DFT results

chlorinated (110) face of rutile-phase TiO₂ carrying 2.6 terminally bound and 2.6 bridge-bonded chlorine atoms per nm², etch step *TiCl + *O + HF(g) + HF(g) → *TiCl-F + *O-H + HF(g) (HF splitting its H-F bond over TiCl and O, with a second HF as the proton's relay), 1.15 nm² surface cell
functional: r2SCAN+rVV10
remark: not checked against measurements; includes the strain of a crowded layer; no saddle was found; sensitive to the slab's thickness; the barrier from the intact adsorbed state is unknown
transition-state energy relative to the initial state of the path: 0.00 eV

Cu2O(100) with 5.6 bridging OH per nm² (a model of copper's native oxide), reaction C4H10O3P* + H2 → BuPO3H2 + H* at a full inhibitor layer of butylphosphonic acid (bound by BuPO3H2 + OH* → PC4H10O3* + H2O; 5.6 per nm²), 1.43 nm² cell, gas at 10 Pa
functional: transition-state theory on r2SCAN+rVV10
remark: this method missed its lab check on layers' densities and losses; a higher saddle may lie on the way; a lower path may exist
decadic logarithm of the reverse reaction rate constant, k in s⁻¹, at 250 °C: 5.0
log10 of the reaction probability per surface collision at 250 °C: -16.8

a free-standing (001) film of 6 cation layers cut from θ (C2/m) Al2O3, indexed on a 11.8 × 2.9 × 5.6 Å cell, 2×1 cell, with 1 H2O taken up on each face per 34 Å² cell
functional: r2SCAN+rVV10
remark: the same calculation in HSE06 missed its lab check; sensitive to the arrangement of H; the k-mesh can miss a band edge
IP (bulk VBM, average of both sides): 7.00 eV

H transfer to the surface, BHOC(CH₃)(CHC(CH₃)(O))* → BOC(CH₃)(CHC(CH₃)(O))* + H*, on Ru(0001)
functional: harmonic transition-state theory on RPBE//rev-vdW-DF2
log10 of the forward rate coefficient in s⁻¹ at 200 °C: 9.6
log10 of the forward rate coefficient in s⁻¹ at 300 °C: 10.2
log10 of the forward rate coefficient in s⁻¹ at 400 °C: 10.7
log10 of the reverse reaction rate per site in s⁻¹ at unit coverages and 300 °C: 9.6

reaction in water in which HO₂⁻ oxidizes the Si–Ge bond of Si(OSiH₃)(GeH₃)₂-GeH₃ (a molecular model of SiGe underneath its native oxide), with 3 extra water molecules treated explicitly, 1 mol L⁻¹ etchant, oxidation via a multistep mechanism
functional: PBE0-D3(BJ)/SMD//B3LYP-D4
remark: this method missed its lab check; rough, as its top isn't a saddle; ωB97M-V's barriers for Ge and SiGe are far above those from measured etch rates
ΔG‡ at 25 °C (maximum rise in G from the reactants or any prior minimum): 28.7 kJ mol⁻¹
log₁₀(k_TST/s⁻¹) per bond (25 °C, [etchant] = 1 M): 7.8

low-density amorphous InGaZnO₄ (5.53 g/cm³), O atom (bonded to 1 Ga and 2 Zn; 3.15 Å from the defect) at an O vacancy holding one H (charge +1; as H on metal; the missing O was bonded to 1 In, 1 Ga and 2 Zn; nearest metals Ga at 1.9 Å, Zn at 2.0 Å, In at 2.3 Å, Zn at 2.6 Å and Ga at 3.5 Å)
functional: r2SCAN
remark: not checked against measurements; a learned potential made the glass; without the cell's charged background, about 0.2 eV higher per unit of positive charge; with the core hole its sign may differ
initial-state ΔBE(O 1s) vs. the O mean in the defect-free film: -0.02 eV
initial-state ΔBE(O 1s) vs. the same atom without the defect: 0.11 eV

gaseous Sb(NMe2)2⁺, singlet, cation of: bis(dimethylamido)antimony
functional: ωB97X-D3(BJ)
zero-point energy: 4.534 eV

gas-phase ligand exchange Pt(CH3)2(cod) + Si2H6 → PtH(CH3)(cod) + CH3SiH2SiH3, cod: 1,5-cyclooctadiene
functional: PBE0-D3(BJ)//ωB97X-D3(BJ)
remark: not checked against measurements; part of the path wasn't followed, so the barrier may be higher
ΔHTS (298 K, singlet, step 2 of 2, vs. separated reactants): 49.0 kJ mol⁻¹

clean W(110), reaction Ru(tmm)(CO)3 → Ru(tmm)(CO)2* + CO* (Ru(tmm)(CO)3 = tricarbonyl(trimethylenemethane)ruthenium) at a full inhibitor layer of butylphosphonic acid (bound by BuPO3H2 → PC4H10O3* + ½ H2; 5.4 per nm²), 1.48 nm² supercell, gas pressure 10 Pa
functional: transition-state theory on rev-vdW-DF2//r2SCAN+rVV10
remark: not checked against measurements; from a constrained structure, not a true saddle; the final products' energy is unknown; the inhibitors move aside, over an unknown barrier; with estimated vibrations
log10 of the site-normalized net reaction rate in s⁻¹ at 150 °C, with competing channels neglected: -100.5
log10 of the site-normalized net reaction rate in s⁻¹ at 250 °C, with competing channels neglected: -81.9
log10 of the site-normalized net reaction rate in s⁻¹ at 350 °C, with competing channels neglected: -69.3

gaseous Sb(NH2), name: amidoantimony
functional: ωB97M-V//ωB97X-D3(BJ)
remark: a ground state's spin is unsure
ground-state multiplicity: 3

fluorine–zirconium neutral-atom pair in isolation, lowest-lying electronic state obtained
functional: scalar-relativistic r2SCAN
energy gap between the two lowest electronic configurations found at 0.5 Å: 0.60 eV
energy gap between the two lowest electronic configurations found at 0.7 Å: 0.01 eV
energy gap between the two lowest electronic configurations found at 0.8 Å: 0.76 eV
energy gap between the two lowest electronic configurations found at 0.9 Å: 0.80 eV
energy gap between the two lowest electronic configurations found at 1 Å: 0.75 eV
energy gap between the two lowest electronic configurations found at 1.1 Å: 0.35 eV

gaseous Zr(MeCp)2, name: bis(methylcyclopentadienyl)zirconium
functional: ωB97M-V//ωB97X-D3(BJ)
remark: not checked against measurements
vertical IP: 5.09 eV
AIE: 5.01 eV
E(neutral) − E(anion) with both at the neutral equilibrium geometry: 0.16 eV
adiabatic electron affinity (AEA): 0.25 eV
vertical detachment energy of the anion: 0.20 eV

wurtzite GaN, Caᵢ diffusion, path: the lowest for long-range travel within one plane, charge +2
functional: r2SCAN
remark: not checked against measurements
migration energy: 1.29 eV
ΔVm (> 0 if the migration barrier rises under compression): 1.7 Å3
biaxial strain sensitivity of the activation energy for migration, (001) plane, tension positive: 225 meV/%
minimum strain derivative of the migration barrier over orientations, uniaxial stress along [100] (tensile strain positive): 75 meV/%
max. dE_m/dε over orientations (uniaxial stress ∥ [100], tensile ε > 0): 77 meV/%

Pt adatom on free-standing monolayer phosphorene
functional: r2SCAN+rVV10+SOC
remark: such values missed their lab check
(0/−) acceptor level above the valence band: 1.51 eV
(0/−) acceptor level below the conduction band: -0.48 eV
position of the 0/-1 defect transition level relative to E_vac: -3.69 eV

free monolayer of WS2
functional: HSE06//r2SCAN+rVV10
remark: a thin slab's edges, which may be those of its other face
VBM vs. vacuum: -6.12 eV
conduction band edge position with respect to the vacuum level: -3.79 eV

slab model of the monoclinic ZrO₂ (110) surface (P21/c, free-standing, 8 cation layers), top and bottom surfaces each with 1 × (3 O exchanged for 2 N) per 39 Å² cell
functional: HSE06 on r2SCAN+rVV10 geometries
remark: this method missed its lab check; the k-mesh can miss a band edge
IP (bulk VBM, average of both sides): 6.50 eV

wurtzite GaN with Gd on 33.3% of the cation sites, (0001) film at +1% biaxial strain, one quasi-random Ga32Gd16N48 cell
functional: r2SCAN
remark: not checked against measurements
static k value perpendicular to the c-axis at fixed strain: 12.30
static dielectric constant parallel to c at constant strain, ε∥^S: 15.95

β-Ga₂O₃, C-for-O substitution (C_O), threefold-coordinated O site with two tetrahedral Ga neighbors, neutral charge state, C relaxed off-center
functional: HSE06
shortest C–O distance among the neighbors of C and of its initial site: 1.58 Å
C–O stretching force constant for the nearest O among the neighbors of C and of its initial site: 7.1 eV/Å²
interatomic distance from C to each of its 2 nearest Ga among the neighbours of C and of its original site: 1.94 Å
C–Ga stretching force constant for the 2 nearest Ga atoms among the neighbors of C and of its initial site: 12.6 eV/Å²
d(C–Ga) for the 3rd closest Ga neighboring C or its starting site: 1.98 Å
radial force constant for the 3rd shortest C–Ga contact (counting Ga atoms neighbouring C or its unrelaxed site): 11.2 eV/Å²

amorphous multicomponent oxide with In, Ga and Zn cations in a mole ratio of 2:3:1, O atom (bonded to 1 In and 2 Ga at 1.84 to 2.21 Å), quenched structure 2, no defects
functional: r2SCAN
remark: such values missed their lab check; a learned potential made the glass
oxygen-17 quadrupolar coupling C_Q: 4.70 MHz
asymmetry parameter η of the electric field gradient tensor: 0.71

β-Si₃N₄(0001) slab with 6.0 NH₂ and 6.0 NH surface sites per nm², reaction N-H* + SiH2Cl2 → N-SiHCl2* + H2 (first ligand exchange), 1.50 nm² supercell
functional: transition-state theory on HSE06-D3(BJ)//r2SCAN+rVV10
remark: r2SCAN+rVV10 missed its lab check on barriers; other bonds change too
base-10 logarithm of the forward reaction rate constant (s⁻¹) from the adsorbed complex at 300 °C: 2.4
base-10 logarithm of the forward reaction rate constant (s⁻¹) from the adsorbed complex at 400 °C: 3.8

P42/mnm SnO₂ containing 8.6×10²⁰ Ge atoms/cm³ in place of 3.12% of the Sn atoms, neutral dopants in a periodic supercell, undoped r2SCAN lattice parameters, without SOC
functional: HSE06 on r2SCAN geometries
remark: not checked against measurements
zone-folding-corrected conduction-band group velocity relative to the undoped band's, at the Fermi level that one electron per dopant would give: 1
Bloch character of the unfolded conduction band at the filling level for one electron per dopant atom: 99 %
fraction of conduction-band weight on germanium at the level one electron per dopant would fill to: 1.9 %
CB weight on replaced host atom (undoped, at EF for n = N_dopant): 1.8 %

isomerization of the cyclic adsorbate cyclo[C(C)CCHCHCH]* to ring-opened CCHCHCHCC* on Ir(211)
functional: harmonic transition-state theory on rev-vdW-DF2
remark: this method missed its lab check on barriers
log10 of the forward rate coefficient in s⁻¹ at 200 °C: 1.4
log10 of the forward rate coefficient in s⁻¹ at 300 °C: 3.5
log10 of the forward rate coefficient in s⁻¹ at 400 °C: 5.0
log₁₀ of the backward rate constant kb (s⁻¹) at 300 °C: 2.9

Σ11 (77-1)/(-5-57)[1-10] asymmetric tilt grain boundary in diamond-cubic Ge
functional: HSE06
remark: from thin grains and few k-points, so it can be tenths of an eV off; a lower structure may exist; may depend on the cell's size
computed Eg: 0.70 eV
highest occupied eigenvalue relative to the bulk VBM: -0.18 eV
energy of the lowest empty state relative to the bulk conduction-band edge: -0.17 eV

amorphous SiO₂ surface bearing 4.1 OH groups per nm², reaction O-H* + Si3H8 → O-SiH2(SiH3)* + SiH4, 1.45 nm² supercell
functional: rev-vdW-DF2//r2SCAN+rVV10
remark: r2SCAN+rVV10 missed its lab check on barriers; one patch of a glass that a learned potential made; the slab has a lower form
ETS − EIS, with the adsorbed state as initial state (IS): 1.81 eV
transition-state level, with the zero of energy at the separated reactants: 1.17 eV